Simulation summary

Task: estimate the B3LYP-D4/C-PCM with no outer waters result for [ReO₂Cl₂(OH)(H₂O)](aq) (distorted coordination octahedron, total spin 0).
Answer: length of the O–H bond to the most positive H atom 0.974 angstrom, zero-point vibrational energy (ZPVE) 124.2 kJ/mol and CN_Re 6

Task: estimate the B3LYP-D4/C-PCM with no outer waters result for the [Al(C₂H₅NO₂)(OH)(H₂O)₄]²⁺ complex in water (octahedral, singlet, ligand bound by 1 carboxyl O, protonated at amine N; ligand, in any protonation state: glycinate).
Answer: length of the O–H bond to the most positive H atom 0.972 angstrom, zero-point vibrational energy (ZPVE) 522.2 kJ/mol and CN_Al 6

Task: estimate the B3LYP-D4/C-PCM with no outer waters result for CrOF₄(OH)⁻ (aq) (octahedral coordination, spin singlet).
Answer: length of the O–H bond to the most positive H atom 0.981 angstrom, zero-point vibrational energy (ZPVE) 67.0 kJ/mol and CN_Cr 6

Q: What does B3LYP-D4/C-PCM with no outer waters give for [Sn(HO₂)(OH)₃(H₂O)₂](aq) (octahedral, singlet, ligand bound by 1 O, protonated at O; ligand, in any protonation state: peroxide)?
A: The length of the O–H bond to the most positive H atom is 0.973 angstrom, the zero-point vibrational energy (ZPVE) is 274.8 kJ/mol and the CN_Sn is 6.

Task: estimate the B3LYP-D4/C-PCM with no outer waters result for the aqueous species Sn(C₆H₄O₂)(OH)₂²⁻ (distorted seesaw, singlet, ligand bound by 2 phenolic O; ligand, in any protonation state: catecholate).
Answer: length of the O–H bond to the most positive H atom 0.970 angstrom, zero-point vibrational energy (ZPVE) 286.4 kJ/mol and CN_Sn 4

Q: What does B3LYP-D4/C-PCM with no outer waters give for [ScCl₂(H₂O)₅]+ in water (heptacoordinate PBP geometry, S = 0)?
A: The length of the O–H bond to the most positive H atom is 0.971 angstrom, the zero-point vibrational energy (ZPVE) is 328.8 kJ/mol and the CN_Sc is 7.

Q: What does B3LYP-D4/C-PCM with no outer waters give for Zr(C₃H₂O₄)(OH)₃(H₂O)⁻ (aq) (distorted octahedral, singlet, ligand bound by 2 carboxyl O; ligand, in any protonation state: malonate)?
A: The length of the O–H bond to the most positive H atom is 0.970 angstrom, the zero-point vibrational energy (ZPVE) is 299.6 kJ/mol and the CN_Zr is 6.

Q: What does B3LYP-D4/C-PCM with no outer waters give for the aqueous species Zn(C₂O₄)₂(H₂O)²⁻ (trigonal bipyramidal, singlet, ligand bound by 4 carboxyl O; ligand, in any protonation state: oxalate)?
A: The length of the O–H bond to the most positive H atom is 0.972 angstrom, the zero-point vibrational energy (ZPVE) is 199.3 kJ/mol and the CN_Zn is 5.

Q: What does B3LYP-D4/C-PCM with no outer waters give for aqueous [PbCl(OH)(H2O)2] (seesaw, singlet)?
A: The length of the O–H bond to the most positive H atom is 0.971 angstrom, the zero-point vibrational energy (ZPVE) is 154.1 kJ/mol and the CN_Pb is 4.

Task: estimate the B3LYP-D4/C-PCM with no outer waters result for [Co(C₂H₄NO₂)(OH)(H₂O)₃](aq) (octahedral, quartet, ligand bound by 1 amine N and 1 carboxyl O; ligand, in any protonation state: glycinate).
Answer: length of the O–H bond to the most positive H atom 0.970 angstrom, zero-point vibrational energy (ZPVE) 405.1 kJ/mol and CN_Co 6

Task: estimate the B3LYP-D4/C-PCM with no outer waters result for the triply charged cation [In(C₂H₃N)(H₂O)₅]³⁺ in water (octahedral, singlet, ligand bound by 1 N; ligand, in any protonation state: acetonitrile).
Answer: length of the O–H bond to the most positive H atom 0.974 angstrom, zero-point vibrational energy (ZPVE) 447.8 kJ/mol and CN_In 6

Q: What does B3LYP-D4/C-PCM with no outer waters give for aqueous [Cu(C2H3N)(H2O)5]²⁺ (octahedral, doublet, ligand bound by 1 N; ligand, in any protonation state: acetonitrile)?
A: The length of the O–H bond to the most positive H atom is 0.973 angstrom, the zero-point vibrational energy (ZPVE) is 442.7 kJ/mol and the CN_Cu is 6.